Task: estimate the LDA result for BaCo2Si in P63/mmc (-3.6% biaxial strain in the (0001) plane).
Answer: density of states within about 0.2 eV of the Fermi level 1.112 states/eV per atom and largest spin moment on one atom 0.000 μB